Simulation summary

Task: estimate the r2SCAN+rVV10 result for trigonal Rh2OS2 (space group No. 154).
Answer: enthalpy of formation -0.75 eV per atom

Task: estimate the r2SCANh result for cubic perovskite sodium antimonate.
Answer: enthalpy of formation -1.67 eV per atom

Task: estimate the r2SCAN+U result for monoclinic Mg3V2O5 (space group No. 12).
Answer: enthalpy of formation -2.68 eV per atom

Task: estimate the r2SCAN+rVV10 result for monoclinic GeIr2O7 (space group No. 14).
Answer: enthalpy of formation -1.08 eV per atom

Q: What does r2SCAN give for tetragonal Cd2SnGeP4 (space group No. 82)?
A: The enthalpy of formation is -0.17 eV per atom.

Task: estimate the r2SCAN+U+rVV10 result for NaMnVO4 (space group Pnma).
Answer: enthalpy of formation -2.31 eV per atom

Q: What does r2SCAN give for orthorhombic Ti6IrCu (space group No. 53)?
A: The enthalpy of formation is -0.34 eV per atom.

Task: estimate the r2SCAN result for rhombohedral Cr6Ru (space group No. 166).
Answer: enthalpy of formation 0.07 eV per atom